First-principles data

With HSE06 on r2SCAN geometries, we obtain for an O atom (bonded to 3 In and 1 Ga; 3.99 Å from the defect) at interstitial H (charge +1; as a hydroxyl; nearest metals Ga at 2.3 Å, Ga at 2.3 Å, Zn at 2.5 Å, In at 2.9 Å and In at 3.0 Å) in amorphous InGaZnO4 with a low mass density of 5.53 g cm⁻³ (remark: such values missed their lab check; a learned potential made the glass; includes a lasting rearrangement of the glass) a ¹⁷O quadrupolar coupling constant C_Q of -2.25 MHz.